Calculated properties

Formula, Case, Method, Remark, Result
Rh(acac)(cod) adsorbed on Rh(111), "acac: acetylacetonate, cod: 1,5-cyclooctadiene", r2SCAN+rVV10//rev-vdW-DF2, the same calculation in rev-vdW-DF2 missed its lab check; the slab's lower magnetic state isn't used, "chemisorption or physisorption energy (negative if bound) -3.38 eV; E_f (vs. Rh(s), CH4(g), H2O(g), H2(g)) 11.78 eV"
"pyridine adsorbed on fluorinated β-Ga2O3(010), with 2.9 terminal F and 8.7 bridging F per nm²", "coverage 0.73 per nm², intact", HSE06-D3//r2SCAN+rVV10, "not checked against measurements; the surface is metastable, as it has a lower form", "E_slab+ads − E_slab − E_ads,free -2.07 eV"